First-principles data

r2SCAN+rVV10 predicts that Cs2 In1 Sb2 Sr1 (Ibam) has a ρλ product along the least favorable axis of 585 ×10⁻¹⁶ Ω m².
r2SCAN+rVV10 predicts that Pa2 Pu1 Rb3 Te6 (C2/m) has a ρλ product along the least favorable axis of 624 ×10⁻¹⁶ Ω m² and a spin polarization of the current of 100 %.
r2SCAN predicts that HfTiNb (C2/m) has a ρλ product along the least favorable axis of 16.9 ×10⁻¹⁶ Ω m².
r2SCAN predicts that Pt1 Se3 Y4 (Cmmm) has a ρλ product along the least favorable axis of 32.9 ×10⁻¹⁶ Ω m².
r2SCAN predicts that Cu4 Sc1 Y5 (P4/mmm) has a ρλ product along the least favorable axis of 124 ×10⁻¹⁶ Ω m².
r2SCAN gives SmAg2Si2 (I4/mmm) a ρλ product along the least favorable axis of 21.7 ×10⁻¹⁶ Ω m².
r2SCAN predicts that MnRh2Al3 (P4/mmm) has a ρλ product along the least favorable axis of 18.4 ×10⁻¹⁶ Ω m² and a spin polarization of the current of 37 %.
r2SCAN gives Ag1 Al2 Sr1 (Cmcm) a ρλ product along the least favorable axis of 21.2 ×10⁻¹⁶ Ω m².
r2SCAN gives Co9 La1 Zr2 (R-3m) a ρλ product along the least favorable axis of 18.9 ×10⁻¹⁶ Ω m² and a spin polarization of the current of 48 %.
r2SCAN+U gives Zn2CrO4 (Imma) a ρλ product along the least favorable axis of 103 ×10⁻¹⁶ Ω m² and a spin polarization of the current of 100 %.
r2SCAN gives NiAs-type CrTe (P6_3/mmc) a ρλ product along the least favorable axis of 35.5 ×10⁻¹⁶ Ω m² and a spin polarization of the current of 100 %.
r2SCAN predicts that S1 Sc2 Sn1 (R-3m) has a ρλ product along the least favorable axis of 28.2 ×10⁻¹⁶ Ω m².
r2SCAN predicts that Cu1 La1 Pt1 Sn2 (P4/nmm) has a ρλ product along the least favorable axis of 24.1 ×10⁻¹⁶ Ω m².
r2SCAN gives N2 Ni1 Y2 (I4/mmm) a ρλ product along the least favorable axis of 119 ×10⁻¹⁶ Ω m².
r2SCAN predicts that Ag2 Pd3 Pt4 (P3m1) has a ρλ product along the least favorable axis of 21.9 ×10⁻¹⁶ Ω m² and a spin polarization of the current of 1 %.
r2SCAN predicts that Bi1 Mg1 O6 Sr2 (P2_1/c) has a ρλ product along the least favorable axis of 77.5 ×10⁻¹⁶ Ω m² and a spin polarization of the current of -100 %.